{"formula": "LiGaSeS", "sg": "I212121", "case": "-0.75% biaxial strain in the (001) plane", "xc": "DFT (r2SCAN)", "softest optical mode frequency at q = 0 (negative if unstable) [1/cm]": 90.13, "one-third of the trace of the high-frequency dielectric tensor": 4.985, "polarization-averaged long-wavelength refractive index": 2.233}
{"formula": "Heusler FeCo2Ge", "sg": "Fm-3m", "case": "+1.6% uniaxial strain along [111]", "xc": "DFT-PBEsol", "softest optical mode frequency at q = 0 (negative if unstable) [1/cm]": 199.1}
{"formula": "TiPd7", "sg": "I4/mmm", "case": "+1.2% biaxial strain in the (100) plane", "xc": "EAM (force field)", "softest optical mode frequency at q = 0 (negative if unstable) [1/cm]": 78.23}
{"formula": "TiGeO4", "sg": "I-4m2", "case": "-3.6% biaxial strain in the (110) plane, other dimensions held", "xc": "DFT (r2SCAN)", "softest optical mode frequency at q = 0 (negative if unstable) [1/cm]": 195.9, "one-third of the trace of the high-frequency dielectric tensor": 4.750, "polarization-averaged long-wavelength refractive index": 2.179}